Computed values

At the r2SCAN+rVV10 level, the reaction CoCp(CO)2 → C7H4CoO2* + H* (by C-H scission; CoCp(CO)2 = dicarbonyl(cyclopentadienyl)cobalt) at a full inhibitor layer of butanethiol (bound by BuSH → C4H9S* + ½ H2; 5.7 per nm²), less one molecule per cell, on clean Ru(0001) surface (1.57 nm² cell) (remark: not checked against measurements) shows a ΔETS (vs. separated reactants) of 0.08 eV, a barrier height measured from the adsorbed state of 0.72 eV, a ΔETS = ETS(with inhibitor) − ETS(without inhibitor), best site on each surface of 3.30 eV and an energy change of reaction from isolated reactants to adsorbed products of -0.42 eV.

According to rev-vdW-DF2//r2SCAN+rVV10, the reaction [C2F3O2]* + MoCl5 → Cl* + [C2F3O2]MoCl4 at a full inhibitor layer of CF3COOH (bound by CF3COOH + OH* → C2O2F3* + H2O; 3.4 per nm²), less one molecule per cell, on amorphous SiO₂ film surface with an areal OH density of 4.1/nm² (1.45 nm² cell) (remark: not checked against measurements; one patch of a glass that a learned potential made; the slab has a lower form) has a ΔETS (vs. separated reactants) of 1.29 eV, a barrier height measured from the adsorbed state of 1.88 eV, an energy change of reaction from isolated reactants to adsorbed products of -0.07 eV and an overall energy change of reaction from isolated reactants to isolated products of 0.10 eV.

At the RPBE//r2SCAN+rVV10 level, the reaction Ru(EtCp)2 → Ru(EtCp)* + EtCp* (Ru(EtCp)2 = bis(ethylcyclopentadienyl)ruthenium) on clean Co(0001) surface (0.84 nm² cell) (remark: r2SCAN+rVV10 missed its lab check on barriers; a higher saddle may lie on the way; crowded by its periodic images) shows a ΔETS (vs. separated reactants) of 2.03 eV.

According to PBE0-D3(BJ) on r2SCAN+rVV10 geometries, the reaction Zr-O + H2 → Zr-H + H-O of one molecule with one Zr-O bond in amorphous ZrO₂ network (at one 2.16 Å bond picked for a low product, with the attacked Zr bonded to 6 O, and the leaving O to 3 Zr at angles of 101° and 102° to the bond) (remark: barely checked against measurements; a learned potential made the glass; other bonds change too; probably about 0.2 eV too low, to judge by coupled cluster on molecules; the search is unsure in glasses with a metal; the attacked bond doesn't fully break; includes a lasting rearrangement of the glass) has an energy of the transition state with respect to the separated reactants (free molecule and glass) of 0.96 eV.